Computed values

WO* on W(110) | rev-vdW-DF2 | nearest-neighbor distance from adsorbate W to surface W: 2.53 Å | nearest surface W distance from adsorbate O: 2.02 Å | d_W–O of the adsorbed species: 1.84 Å